crystal & space group & case & theory & acoustic phonons' share of the holes' resistance, to the nearest 5% [%] & holes' density-of-states mass on HSE06's bands [mₑ] \\
\hline
hexagonal YHSe & P-6m2 & carriers: holes & PBEsol, with HSE06's band energies & 5 & 0.30 \\
tetragonal Al2LiNaTe4 & I-4 & carriers: holes & PBEsol, with HSE06's band energies & 10 & 0.65 \\